* SbBN<sub>2</sub> in R3m: PBEsol density of states within about 0.2 eV of the Fermi energy 0.232 states/eV per atom, average band velocity magnitude at E<sub>F</sub> 4.969 10⁵ m/s
* TiCrAlC in P-3m1, (10-10) surface plane, 5.1 Å thin film: r²SCAN (remark: doubtful) density of states within about 0.2 eV of the Fermi energy 0.887 states/eV per atom
* PbBi in Fm-3m, (001) surface plane, 16.0 Å thin film: PBEsol density of states within about 0.2 eV of the Fermi energy 0.739 states/eV per atom
* Mo2Co in I4/mcm, (101) surface, 9.2 Å film: PBE density of states within about 0.2 eV of the Fermi energy 1.217 states/eV per atom
* TaNbC<sub>2</sub> in P-6m2, (11-20) surface plane, 9.1 Å thin film: PW91 density of states within about 0.2 eV of the Fermi energy 0.558 states/eV per atom
* zirconium(III) nitride, (10-10) thin film, approximately 8 Å thick: PBEsol density of states within about 0.2 eV of the Fermi energy 0.394 states/eV per atom
* niobium(IV) selenide in P6<sub>3</sub>/mmc, atomically thin sheet, 1 layer thick: PBE+D3(BJ) density of states within about 0.2 eV of the Fermi energy 0.884 states/eV per atom
* iron diantimonide in Pnnm, (010) surface plane, 12.9 Å thin film: r²SCAN (remark: doubtful) density of states within about 0.2 eV of the Fermi energy 0.318 states/eV per atom